[r2SCAN meta-GGA] (001)-oriented Ta4C3 surface [C2/m]: surface energy = 2.62 J m-2
[HSE06 hybrid DFT] cadmium orthogermanate (Cd2GeO4) [R-3]: calculated direct band gap = 2.90 eV
[Boltzmann transport with scattering in proportion to the density of states (r²SCAN's bands fitted to HSE06's, with spin-orbit coupling)] InGa2Te3 [C2/m], temperature: 900, bands: hse06, doping: 19: n-type Seebeck coefficient S (10¹⁹ cm⁻³, 900 K, DOS-proportional scattering) = -333 μV/K, Seebeck coefficient α at nh = 10¹⁹ cm⁻³ and T = 900 K with relaxation time τ ∝ 1/DOS = 389 μV/K
[r²SCAN+rVV10] KSn4Te5 [C2/m]: volume = 32.6 Å³ per atom
[r2SCAN meta-GGA] Zn4SeS3 [R3m]: maximum directional lattice thermal conductivity at 300 K from the Boltzmann transport equation with r2SCAN = 19.40 W/mK
[r²SCAN+rVV10] Ac4P3S [Cmmm]: volumetric mass density = 7.07 g/cm^3, energy relative to competing phases = 1 meV/atom, cohesion energy = 5.58 eV/atom, total DOS at the Fermi energy = 0.23 per eV per atom
[HSE06 hybrid DFT] GaSbS4 [P2/m]: calculated band gap Eg = 0.99 eV
[r2SCAN meta-GGA] CaZnO2 [Pna2_1]: E_form = -2.34 eV/atom
[r²SCAN+rVV10] Sr3InRhO6 [R-3c]: E_form = -2.44 eV/atom
[r2SCAN meta-GGA] V7W [R-3m]: volumetric mass density = 8.19 g/cm^3, energy relative to competing phases = 9 meV/atom, cohesion energy = 5.11 eV/atom, total DOS at the Fermi energy = 1.18 per eV per atom
[r²SCANh] erbium orthoborate (ErBO3) [C2/c] (remark: without LO-TO splitting): highest-frequency Γ mode without LO–TO splitting = 1238 cm⁻¹
[HSE06 hybrid DFT] CuZn2AlS4 [I-4]: total magnetic moment per atom = 0.00 μB/atom
[strained cells' stresses (r²SCAN+rVV10)] La2GeCl2 [P-3m1], temperature: 900, bands: hse06, carriers: electrons, doping: 19: longitudinal modulus used as AMSET input = 68 GPa
[r2SCAN meta-GGA] TaV2C2 [R-3m]: volumetric mass density = 9.21 g/cm^3, energy relative to competing phases = 65 meV/atom, cohesion energy = 7.08 eV/atom, total DOS at the Fermi energy = 0.49 per eV per atom
[r²SCAN+rVV10] Mg3HgTe4 [P-43m] (remark: without LO-TO splitting): highest-frequency Γ mode without LO–TO splitting = 270 cm⁻¹
[HSE06 hybrid DFT] Mg2RuH6 [Fm-3m]: calculated direct band gap = 4.54 eV